| formula | system | theory | remark | result |
|---|---|---|---|---|
| Si at the coincidence interface of Ru(0001) with O-terminated α-quartz SiO2(0001) | one solute atom per 0.82 nm², matched at 13:4 surface cells, rotated by 13.9°, SiO2 strained by -0.9% and -0.9% | r²SCAN | this method missed its lab check; an idealized interface, with no sites tried inside the SiO2; a lower, rearranged form isn't counted; the fracture surfaces are metastable; the bare oxygen-rich face may have a lower form | solute-induced change in the work of separation per solute atom in the Rice-Wang model, solute on the Ru side after fracture (negative = embrittling) 0.85 eV; change in ideal work of separation per area, solute remaining on the Ru surface 0.17 J/m2 |
| S on the Al site at the coincidence interface between IrAl(110) and Ta-terminated TaN(0001) in the WC structure | one solute atom per 1.14 nm², matched at 9:16 surface cells, rotated by 5.9°, TaN strained by -0.4% and -4.2% | RPBE | the same calculation in r2SCAN missed its lab check; an idealized interface, with no sites tried inside the TaN; the conductor would break within itself first | change in ideal work of separation per segregant atom, Rice-Wang thermodynamic model, segregant on the TaN fracture surface (negative if embrittling) -2.71 eV |
| NiAl (CsCl prototype), Σ5 (310)[001] symmetric tilt GB, Ta on Ni site | one solute atom per 0.78 nm² | RPBE | not checked against measurements | Rice-Wang strengthening energy per solute atom (positive = strengthening, negative = embrittling), solute in its most stable site on either fracture surface 0.63 eV |
| Ti at the coincidence interface of Cu(111) with Si-terminated 3C-SiC(111) | one solute atom per 0.72 nm², matched at 13:9 surface cells, rotated by 13.9°, SiC strained by -1.4% and -1.4% | GGA-PBEsol | the same calculation in r2SCAN missed its lab check; an idealized interface, with no sites tried inside the SiC; the conductor would break within itself first | solute-induced change in the work of separation per solute atom in the Rice-Wang model, solute on the Cu side after fracture (negative = embrittling) 0.71 eV |
| Ag impurity at the coincidence interface of (111)-oriented Cu and (0001)-oriented Ti | one solute atom per 0.66 nm², matched at 4:3 surface cells, rotated by 30°, Ti strained by -0.6% and -0.6% | r²SCAN | this method missed its lab check; an idealized interface, with no sites tried inside the Ti; the conductor would break within itself first | solute-induced change in the work of separation per solute atom in the Rice-Wang model, solute on the Cu side after fracture (negative = embrittling) -0.51 eV; change in ideal work of separation per area, solute remaining on the Cu surface -0.12 J/m2 |
| Mn at the (10-11)[1-210] symmetric tilt grain boundary of hcp Ru | one solute atom per 0.66 nm² | r²SCAN | only its sign was checked against measurements | Rice-Wang strengthening energy per solute atom (positive = strengthening, negative = embrittling), solute in its most stable site on either fracture surface -0.53 eV; change in ideal work of separation per area, solute in its most stable free-surface site on either side -0.13 J/m2 |
| Si replacing Al at the coincidence heterointerface of RuAl(110) and the Ti-terminated (111) face of TiN | one solute atom per 1.64 nm², matched at 13:21 surface cells, rotated by 11.3°, TiN strained by 1.7% and -1.2% | GGA-PBEsol | the same calculation in r2SCAN missed its lab check; an idealized interface, with no sites tried inside the TiN; the conductor would break within itself first | change in ideal work of separation per segregant atom, Rice-Wang thermodynamic model, segregant on the RuAl fracture surface (negative if embrittling) 0.20 eV |
| W at the Rh(111)/TiN(111) coincidence interface with Ti-terminated TiN | one solute atom per 1.00 nm², matched at 16:13 surface cells, rotated by 13.9°, TiN strained by -0.4% and -0.4% | r²SCAN | this method missed its lab check; an idealized interface, with no sites tried inside the TiN; the conductor would break within itself first | change in ideal work of separation per segregant atom, Rice-Wang thermodynamic model, segregant on the TiN fracture surface (negative if embrittling) 3.77 eV; change in ideal work of separation per unit area on solute segregation, solute remaining on the TiN surface 0.60 J/m2 |
| Nb at the Mo(110)/TaN(0001) coincidence interface with Ta-terminated WC-type TaN | one solute atom per 1.05 nm², matched at 15:14 surface cells, rotated by 0.4°, TaN strained by 1.4% and -0.7% | r²SCAN | this method missed its lab check; an idealized interface, with no sites tried inside the TaN; the host has moments that may be an artifact | change in ideal work of separation per segregant atom, Rice-Wang thermodynamic model, segregant on the TaN fracture surface (negative if embrittling) 0.82 eV; change in ideal work of separation per unit area on solute segregation, solute remaining on the TaN surface 0.12 J/m2 |
| Pd at the Σ3 (111)[1-10] symmetric tilt grain boundary of bcc Mo | one solute atom per 0.69 nm² | RPBE | only its sign in r2SCAN was checked against measurements | solute-induced change in the work of separation per solute atom in the Rice-Wang model, solute staying where cleavage leaves it (negative = embrittling) -0.39 eV |
| interstitial C at the coincidence interface of Si-terminated CoSi2(111) with bcc Ta(110) | one solute atom per 1.22 nm², matched at 5:8 surface cells, rotated by 24.7°, Ta strained by 0.5% and -1.5% | GGA-PBEsol | the same calculation in r2SCAN missed its lab check; an idealized interface, with no sites tried inside the Ta; the conductor would break within itself first | change in ideal work of separation per segregant atom, Rice-Wang thermodynamic model, segregant on the CoSi2 fracture surface (negative if embrittling) 2.31 eV |
| C at the Ir(111)/β-Si3N4(0001) coincidence interface | one solute atom per 1.60 nm², matched at 25:3 surface cells, rotated by 30°, Si3N4 strained by 3.2% and 3.2% | GGA-PBEsol | the same calculation in r2SCAN missed its lab check; an idealized interface, with no sites tried inside the Si3N4; includes a transfer of charge that parted faces wouldn't have | change in ideal work of separation per segregant atom, Rice-Wang thermodynamic model, segregant on the Si3N4 fracture surface (negative if embrittling) 1.28 eV |
| Cl at the Cu(111)/TaN(0001) coincidence interface with N-terminated WC-type TaN | one solute atom per 0.66 nm², matched at 4:3 surface cells, rotated by 30°, TaN strained by -0.6% and -0.6% | RPBE | the same calculation in r2SCAN missed its lab check; an idealized interface, with no sites tried inside the TaN; the fracture surfaces are metastable | change in ideal work of separation per segregant atom, Rice-Wang thermodynamic model, segregant on the TaN fracture surface (negative if embrittling) -4.79 eV |
| C at the coincidence interface of Mo(001) with TiN(001) | one solute atom per 0.79 nm², matched at 8:9 surface cells, rotated by 45°, TiN strained by -0.7% and -0.7% | RPBE | the same calculation in r2SCAN missed its lab check; an idealized interface, with no sites tried inside the TiN | change in ideal work of separation per segregant atom, Rice-Wang thermodynamic model, segregant on the TiN fracture surface (negative if embrittling) 2.90 eV |
| B substituting for Si at the coincidence interface of Si-terminated NiSi2(111) with Ti-terminated TiN(111) | one solute atom per 0.88 nm², matched at 7:12 surface cells, rotated by 10.9°, TiN strained by -2.8% and -2.8% | RPBE | the same calculation in r2SCAN missed its lab check; an idealized interface, with no sites tried inside the TiN; the conductor would break within itself first | change in ideal work of separation per segregant atom, Rice-Wang thermodynamic model, segregant on the TiN fracture surface (negative if embrittling) 0.63 eV |
| Fe at the coincidence interface of Cu(111) with β-Si3N4(0001) | one solute atom per 0.50 nm², matched at 9:1 surface cells, rotated by 0°, Si3N4 strained by -0.3% and -0.3% | GGA-PBEsol | the same calculation in r2SCAN missed its lab check; an idealized interface, with no sites tried inside the Si3N4; the conductor would break within itself first; the fracture surfaces are metastable | solute-induced change in the work of separation per solute atom in the Rice-Wang model, solute on the Cu side after fracture (negative = embrittling) 0.46 eV |